Computed values

reaction NbCl5(OH2)(g) + e⁻ → NbCl4(OH2)(g) + Cl⁻(g) / PBE0-D3(BJ)//ωB97X-D3(BJ) (remark: not checked against measurements) / reaction threshold energy from thermochemistry at 0 K -0.65 eV
gas-phase dissociative electron attachment e⁻ + LaEtCl2 → LaCl2⁻ + C2H5 / ωB97M-V//ωB97X-D3(BJ) (remark: not checked against measurements) / reaction threshold energy from thermochemistry at 0 K 1.53 eV
gas-phase negative ion formation via e⁻ + B(GeH3)Cl2 → B(GeH3)Cl⁻ + Cl / ωB97M-V//ωB97X-D3(BJ) (remark: not checked against measurements; a ground state's spin is unsure) / reaction threshold energy from thermochemistry at 0 K 4.03 eV
gas-phase ion-pair process e⁻ + Ta(NH2)4 → Ta(NH2)3⁺ + NH2⁻ + e⁻ / CCSD(T)//ωB97X-D3(BJ) (remark: not checked against measurements) / reaction threshold energy from thermochemistry at 0 K 8.82 eV
gas-phase ion-pair formation e⁻ + SiMe3(OtBu) → SiMe2(OtBu)⁺ + CH3⁻ + e⁻ / B2GP-PLYP-D3(BJ)//ωB97X-D3(BJ) (remark: not checked against measurements) / reaction threshold energy from thermochemistry at 0 K 9.58 eV
electron-induced loss of a singly charged oxygen cation from gas-phase ZrO2 leaving neutral ZrO and 2 free electrons / r2SCAN-D4//ωB97X-D3(BJ) (remark: not checked against measurements; a ground state's spin is unsure) / reaction threshold energy from thermochemistry at 0 K 20.31 eV
gas-phase dissociative ionization e⁻ + AsH2(NMe2) → AsH2⁺ + NMe2 + 2 e⁻ / ωB97M-V//ωB97X-D3(BJ) (remark: not checked against measurements) / reaction threshold energy from thermochemistry at 0 K 11.56 eV
the gas-phase dissociative electron attachment e⁻ + Te(OH)2 → Te(OH)⁻ + OH / r2SCAN-D4//ωB97X-D3(BJ) (remark: not checked against measurements) / reaction threshold energy from thermochemistry at 0 K 1.05 eV
gas-phase DEA channel Sb(SH)2 + e⁻ → Sb(SH)⁻ + SH / ωB97M-V//ωB97X-D3(BJ) (remark: not checked against measurements) / reaction threshold energy from thermochemistry at 0 K 0.99 eV
gas-phase dissociative electron attachment e⁻ + NbCl4(SMe) → NbCl4⁻ + SMe / PBE0-D3(BJ)//ωB97X-D3(BJ) (remark: not checked against measurements) / reaction threshold energy from thermochemistry at 0 K -0.49 eV
the gas-phase ion-pair formation e⁻ + BH2(NCO) → BH2⁺ + NCO⁻ + e⁻ / ωB97M-V//ωB97X-D3(BJ) (remark: not checked against measurements) / reaction threshold energy from thermochemistry at 0 K 10.62 eV
gas-phase electron–MnO2F collision process yielding the MnOF⁺ fragment ion, a neutral O atom and 2 free electrons / r2SCAN-D4//ωB97X-D3(BJ) (remark: not checked against measurements; a ground state's spin is unsure) / reaction threshold energy from thermochemistry at 0 K 14.63 eV
gas-phase DEA channel IrF(CO)2 + e⁻ → IrF(CO)⁻ + CO / PBE0-D3(BJ)//ωB97X-D3(BJ) (remark: not checked against measurements) / reaction threshold energy from thermochemistry at 0 K -0.29 eV
the gas-phase dissociative ionization e⁻ + ZnCl2(NHMe2) → ZnCl(NHMe2)⁺ + Cl + 2 e⁻ / B2GP-PLYP-D3(BJ)//ωB97X-D3(BJ) (remark: not checked against measurements) / reaction threshold energy from thermochemistry at 0 K 10.42 eV
gas-phase dissociative electron attachment e⁻ + Ta(NtBu)H3 → Ta(NtBu)H2⁻ + H / B2GP-PLYP-D3(BJ)//ωB97X-D3(BJ) (remark: not checked against measurements; a ground state's spin is unsure) / reaction threshold energy from thermochemistry at 0 K 2.70 eV
the gas-phase dissociative ionization e⁻ + COF2 → FCO + F⁺ + 2 e⁻ / CCSD(T)//ωB97X-D3(BJ) (remark: not checked against measurements) / reaction threshold energy from thermochemistry at 0 K 22.50 eV
the gas-phase dissociative ionization e⁻ + P(OH)3 → P(OH)2 + OH⁺ + 2 e⁻ / B2GP-PLYP-D3(BJ)//ωB97X-D3(BJ) (remark: not checked against measurements) / reaction threshold energy from thermochemistry at 0 K 17.35 eV
gas-phase dissociative ionization e⁻ + MeCHO → HCO + CH3⁺ + 2 e⁻, parent molecule: acetaldehyde / CCSD(T)//ωB97X-D3(BJ) / reaction threshold energy from thermochemistry at 0 K 13.36 eV
gas-phase ion-pair formation e⁻ + IrCp(N2) → Ir(N2)⁺ + Cp⁻ + e⁻ / B2GP-PLYP-D3(BJ)//ωB97X-D3(BJ) (remark: not checked against measurements) / reaction threshold energy from thermochemistry at 0 K 10.17 eV
gas-phase dissociative electron attachment e⁻ + GeMeBr2 → GeBr2⁻ + CH3 / B2GP-PLYP-D3(BJ)//ωB97X-D3(BJ) (remark: not checked against measurements) / reaction threshold energy from thermochemistry at 0 K -0.31 eV
the gas-phase ion-pair formation e⁻ + In(SiMe3)Cl2 → In(SiMe3)Cl⁺ (rearranged) + Cl⁻ + e⁻ / ωB97M-V//ωB97X-D3(BJ) (remark: not checked against measurements) / reaction threshold energy from thermochemistry at 0 K 5.32 eV
F⁻ + WF2Cl3⁺ ion-pair channel of gas-phase WF3Cl3 under electron impact / PBE0-D3(BJ)//ωB97X-D3(BJ) (remark: not checked against measurements) / reaction threshold energy from thermochemistry at 0 K 9.42 eV
the gas-phase dissociative ionization e⁻ + AsH(iPr) → AsH + iPr⁺ + 2 e⁻ / r2SCAN-D4//ωB97X-D3(BJ) (remark: not checked against measurements) / reaction threshold energy from thermochemistry at 0 K 9.54 eV
gas-phase dissociative ionization e⁻ + ZnMe2(PH3) → ZnMe2⁺ + PH3 + 2 e⁻ / B2GP-PLYP-D3(BJ)//ωB97X-D3(BJ) (remark: not checked against measurements) / reaction threshold energy from thermochemistry at 0 K 8.98 eV
gas-phase DEA channel SnCl4(OH2) + e⁻ → SnCl4⁻ + H2O / ωB97M-V//ωB97X-D3(BJ) (remark: not checked against measurements) / reaction threshold energy from thermochemistry at 0 K -2.15 eV
gas-phase dissociative electron attachment e⁻ + Ga(tBu) → Ga⁻ + tBu / PBE0-D3(BJ)//ωB97X-D3(BJ) (remark: not checked against measurements; an atom's spin-orbit lowering may be too small) / reaction threshold energy from thermochemistry at 0 K 1.70 eV
gas-phase ion-pair formation e⁻ + Hf(NEt2)4 → Hf(NEt2)3⁺ (rearranged) + NEt2⁻ + e⁻ / ωB97M-V//ωB97X-D3(BJ) (remark: not checked against measurements) / reaction threshold energy from thermochemistry at 0 K 8.09 eV
gas-phase ion-pair formation e⁻ + iPr-fmd → (CH3)2CHNCNCH(CH3)2⁺ + H⁻ + e⁻, parent molecule: the neutral radical of the N,N'-diisopropylformamidinato ligand / r2SCAN-D4//ωB97X-D3(BJ) (remark: not checked against measurements) / reaction threshold energy from thermochemistry at 0 K 8.90 eV
the gas-phase dissociative electron attachment e⁻ + Ni(PF3)2 → Ni(PF3) + PF3⁻ / B2GP-PLYP-D3(BJ)//ωB97X-D3(BJ) (remark: not checked against measurements) / reaction threshold energy from thermochemistry at 0 K 2.17 eV
gas-phase ion-pair formation e⁻ + RhMeCl → RhMe⁺ + Cl⁻ + e⁻ / r2SCAN-D4//ωB97X-D3(BJ) (remark: not checked against measurements) / reaction threshold energy from thermochemistry at 0 K 7.88 eV
electron-induced cleavage of a free AsO(OH)2 molecule into neutral AsO(OH), the OH⁺ fragment ion and 2 outgoing electrons / r2SCAN-D4//ωB97X-D3(BJ) (remark: not checked against measurements) / reaction threshold energy from thermochemistry at 0 K 14.67 eV
gas-phase negative ion formation via e⁻ + SiHCl3 → SiHCl2⁻ + Cl / PBE0-D3(BJ)//ωB97X-D3(BJ) (remark: not checked against measurements) / reaction threshold energy from thermochemistry at 0 K 2.39 eV